Simulation summary

Calculations on Ca-terminated CaSnO$_{3}$(010) covered by Tl(0001) with r2SCAN+rVV10 with HSE06 band edges yield an electron barrier of 0.79 eV.
Calculations on amorphous Sn0.9Si0.1O2 on 4H-SiC with r2SCAN with hybrid band edges (remark: a learned potential made the glass; this method failed a lab check: barrier for electrons) yield an electron barrier of -1.979 eV.